Computed values

KNa2GaI4 (P2/m, no. 10); r2SCAN+SOC; valence-band spin splitting 0.00 meV; linear-in-k valence-band spin-splitting parameter 0.00 eV Å; spin splitting Δ_CB 0.00 meV; CB spin-splitting coefficient α 0.00 eV Å
Ag2BiCl5 (C2/c, no. 15); r2SCAN+SOC; valence-band spin splitting 0.00 meV; linear-in-k valence-band spin-splitting parameter 0.00 eV Å; spin splitting Δ_CB 0.00 meV; CB spin-splitting coefficient α 0.00 eV Å
Cs2SCl6 (Fm-3m, no. 225); r2SCAN+SOC; valence-band spin splitting 0.00 meV; linear-in-k valence-band spin-splitting parameter 0.00 eV Å; spin splitting Δ_CB 0.00 meV; CB spin-splitting coefficient α 0.00 eV Å
C12H12N2O8S (P-1, no. 2); r2SCAN+SOC; valence-band spin splitting 0.00 meV; linear-in-k valence-band spin-splitting parameter 0.00 eV Å; spin splitting Δ_CB 0.00 meV; CB spin-splitting coefficient α 0.00 eV Å
La3InS6 (P21212); r2SCAN+SOC; valence-band spin splitting 0.00 meV; spin splitting Δ_CB 0.00 meV
Tl2Ni3PdSe6 (P-3m1, no. 164); r2SCAN+SOC; valence-band spin splitting 0.00 meV; linear-in-k valence-band spin-splitting parameter 0.00 eV Å; spin splitting Δ_CB 0.00 meV; CB spin-splitting coefficient α 0.00 eV Å
PbIn2I2Br2 (C2/m, no. 12); r2SCAN+SOC; valence-band spin splitting 0.00 meV; linear-in-k valence-band spin-splitting parameter 0.00 eV Å; spin splitting Δ_CB 0.00 meV; CB spin-splitting coefficient α 0.00 eV Å
SrVHTeO6 (P21/c); r2SCAN+SOC; valence-band spin splitting 0.00 meV; linear-in-k valence-band spin-splitting parameter 0.00 eV Å; spin splitting Δ_CB 0.00 meV; CB spin-splitting coefficient α 0.00 eV Å
K3AuS2 (R-3c, no. 167); r2SCAN+SOC; valence-band spin splitting 0.00 meV; linear-in-k valence-band spin-splitting parameter 0.00 eV Å; spin splitting Δ_CB 0.00 meV; CB spin-splitting coefficient α 0.00 eV Å
Sr3SbBO3 (P63/mmc, no. 194); r2SCAN+SOC; valence-band spin splitting 0.00 meV; linear-in-k valence-band spin-splitting parameter 0.00 eV Å; spin splitting Δ_CB 0.00 meV; CB spin-splitting coefficient α 0.00 eV Å
CsAgH2Cl4 (I222); r2SCAN+SOC; valence-band spin splitting 23 meV; spin splitting Δ_CB 0.00 meV
AcHBr2 (P63/mmc, no. 194); r2SCAN+SOC; valence-band spin splitting 0.00 meV; linear-in-k valence-band spin-splitting parameter 0.00 eV Å; spin splitting Δ_CB 0.00 meV; CB spin-splitting coefficient α 0.00 eV Å
In2ZrBr4Cl2 (C2/m); r2SCAN+SOC; valence-band spin splitting 0.00 meV; linear-in-k valence-band spin-splitting parameter 0.00 eV Å; spin splitting Δ_CB 0.00 meV; CB spin-splitting coefficient α 0.00 eV Å
monoclinic C3S (Cm, no. 8); r2SCAN+SOC; valence-band spin splitting 0.00 meV; spin splitting Δ_CB 0.00 meV
MgCdO2 (R3m, no. 160); r2SCAN+SOC; valence-band spin splitting 0.00 meV; spin splitting Δ_CB 0.00 meV
Cu2C5NH4SBr (Pc); r2SCAN+SOC; valence-band spin splitting 18 meV; linear-in-k valence-band spin-splitting parameter 0.06 eV Å; spin splitting Δ_CB 0.00 meV
C2H6Br2SSe (P21/c, no. 14); r2SCAN+SOC; valence-band spin splitting 0.00 meV; linear-in-k valence-band spin-splitting parameter 0.00 eV Å; spin splitting Δ_CB 0.00 meV; CB spin-splitting coefficient α 0.00 eV Å
C13H12N2O3 (P-1); r2SCAN+SOC; valence-band spin splitting 0.00 meV; linear-in-k valence-band spin-splitting parameter 0.00 eV Å; spin splitting Δ_CB 0.00 meV; CB spin-splitting coefficient α 0.00 eV Å
C12H12ClNO2S3 (P-1, no. 2); r2SCAN+SOC; valence-band spin splitting 0.00 meV; linear-in-k valence-band spin-splitting parameter 0.00 eV Å; spin splitting Δ_CB 0.00 meV; CB spin-splitting coefficient α 0.00 eV Å
BaCrO4 (barium chromate(VI)) (P21/c, no. 14); r2SCAN+SOC; valence-band spin splitting 0.00 meV; linear-in-k valence-band spin-splitting parameter 0.00 eV Å; spin splitting Δ_CB 0.00 meV; CB spin-splitting coefficient α 0.00 eV Å
MgRhF5 (C2/c, no. 15); r2SCAN+SOC; valence-band spin splitting 0.00 meV; linear-in-k valence-band spin-splitting parameter 0.00 eV Å; spin splitting Δ_CB 0.00 meV; CB spin-splitting coefficient α 0.00 eV Å
Sr2YAlTe5 (Cmc21, no. 36); r2SCAN+SOC; valence-band spin splitting 0.00 meV; linear-in-k valence-band spin-splitting parameter 0.07 eV Å; spin splitting Δ_CB 0.00 meV
W3Te2Se4 (P-6m2, no. 187); r2SCAN+SOC; valence-band spin splitting 400 meV; spin splitting Δ_CB 27 meV
Ba3Ca4Sn4 (Immm, no. 71); r2SCAN+SOC; valence-band spin splitting 0.00 meV; linear-in-k valence-band spin-splitting parameter 0.00 eV Å; spin splitting Δ_CB 0.00 meV; CB spin-splitting coefficient α 0.00 eV Å
La8Si5ON14 (P-1, no. 2); r2SCAN+SOC; valence-band spin splitting 0.00 meV; linear-in-k valence-band spin-splitting parameter 0.00 eV Å; spin splitting Δ_CB 0.00 meV; CB spin-splitting coefficient α 0.00 eV Å
In(SeH)Se (Cc, no. 9); r2SCAN+SOC; valence-band spin splitting 5 meV; linear-in-k valence-band spin-splitting parameter 0.16 eV Å; spin splitting Δ_CB 6 meV; CB spin-splitting coefficient α 0.32 eV Å
ScGa2AlO6 (C2/c); r2SCAN+SOC; valence-band spin splitting 0.00 meV; linear-in-k valence-band spin-splitting parameter 0.00 eV Å; spin splitting Δ_CB 0.00 meV; CB spin-splitting coefficient α 0.00 eV Å
Sr4SiP4 (P42/nmc); r2SCAN+SOC; valence-band spin splitting 0.00 meV; linear-in-k valence-band spin-splitting parameter 0.00 eV Å; spin splitting Δ_CB 0.00 meV; CB spin-splitting coefficient α 0.00 eV Å
BaLaAuTeS2 (Cmcm, no. 63); r2SCAN+SOC; valence-band spin splitting 0.00 meV; linear-in-k valence-band spin-splitting parameter 0.00 eV Å; spin splitting Δ_CB 0.00 meV; CB spin-splitting coefficient α 0.00 eV Å
double perovskite NaBa2ReO6; r2SCAN+SOC; valence-band spin splitting 0.00 meV; linear-in-k valence-band spin-splitting parameter 0.00 eV Å; spin splitting Δ_CB 0.00 meV; CB spin-splitting coefficient α 0.00 eV Å
CrO3 (Pnma); r2SCAN+SOC; valence-band spin splitting 0.00 meV; linear-in-k valence-band spin-splitting parameter 0.00 eV Å; spin splitting Δ_CB 0.00 meV; CB spin-splitting coefficient α 0.00 eV Å
TaAsO4 (P-1, no. 2); r2SCAN+SOC; valence-band spin splitting 0.00 meV; linear-in-k valence-band spin-splitting parameter 0.00 eV Å; spin splitting Δ_CB 0.00 meV; CB spin-splitting coefficient α 0.00 eV Å